| Crystal | Case | Functional | Remark | Energy of the transition state less that on the clean surface, both relative to the gas [eV] |
|---|---|---|---|---|
| elementary step Si₃H₈* → SiH₃SiHSiH₃* + H* on the Si termination of NiSi₂(111) at 15.6 nm⁻² Ni precoverage | supercell area of 1.15 nm² | r²SCAN+rVV10//rev-vdW-DF2 | the same calculation in rev-vdW-DF2 missed its lab check on clean surfaces' barriers; the barrier may be far too high, as the path may not begin at the reactant's lowest pose; it binds differently on the clean surface | -3.33 |
| the reaction Ir(hfac)(CO)2* → Ir(CO)2* + hfac* on Ir(211) precovered with 2.2 Si per nm² | 1.82 nm² cell, hfac: hexafluoroacetylacetonate | optB88-vdW//rev-vdW-DF2 | the same calculation in rev-vdW-DF2 missed its lab check on clean surfaces' barriers; the barrier may be too high, as the path starts above the reactants' lowest state; the saddle has no imaginary mode on a rigid slab; it binds differently on the clean surface | 1.21 |
| reaction AlCl3* → AlCl2* + Cl* on Al-terminated θ-CuAl2(001) precovered with 1.1 iPr-amd per nm² | 1.83 nm² cell, iPr-amd: N,N'-diisopropylacetamidinate | rev-vdW-DF2 | this method missed its lab check on clean surfaces' barriers; the clean surface's cell may differ in width | -0.20 |
| elementary step SiH₂Cl₂* → SiHCl₂* + H* on the Si termination of TaSi₂(101̄2) at 17.7 nm⁻² Ta precoverage | supercell area of 1.53 nm² | optB88-vdW//rev-vdW-DF2 | the same calculation in rev-vdW-DF2 missed its lab check on clean surfaces' barriers; the layer has a lower arrangement that the search missed; the barrier may be far too high, as the path may not begin at the reactant's lowest pose; the saddle is mainly another motion than the bond's breaking; the clean surface's value is doubtful; further bonds break past the saddle; it binds differently on the clean surface | -0.14 |
| reaction Ru(EtCp)2* → Ru(EtCp)* + (EtCp)* on Ru(0001) precovered with 3.8 CO per nm² | supercell area of 1.59 nm² | r²SCAN+rVV10//rev-vdW-DF2 | the same calculation in rev-vdW-DF2 missed its lab check on clean surfaces' barriers; the clean surface's value is doubtful; the saddle is mainly another motion than the bond's breaking | -0.75 |
| reaction Rh(EtCp)(chd)* → Rh(cyclo[CH2CHCHCHCHCH])(EtCp)* + H* on Rh(111) precovered with 7.6 CO per nm² | 1.57 nm² cell, chd: 1,3-cyclohexadiene | RPBE//rev-vdW-DF2 | the top lies below the separated reactants or products | -0.24 |
| Pt(CH₃)₂(CO)₂* scission to Pt(CH₂)(CH₃)(CO)₂* + H* on Si-terminated PtSi (011) (axis convention b < a < c) precovered by 5.7 Cl nm⁻² | supercell area of 1.58 nm² | r²SCAN+rVV10//rev-vdW-DF2 | the same calculation in rev-vdW-DF2 missed its lab check on clean surfaces' barriers; the surface itself rearranges; it binds differently on the clean surface | 2.27 |
| the reaction Mo((CH3)3CN)2(N(CH3)2)2* → Mo(CH3C(CH2)(CH3)N)((CH3)3CN)(N(CH3)2)2* + H* on Mo(321) precovered with 9.0 NH per nm² | 1.67 nm² cell | r²SCAN+rVV10//rev-vdW-DF2 | the same calculation in rev-vdW-DF2 missed its lab check on clean surfaces' barriers; the barrier may be far too high, as the path may not begin at the reactant's lowest pose; the search may have missed a lower arrangement of the layer; the clean surface was searched harder than the layer; it binds differently on the clean surface | 4.60 |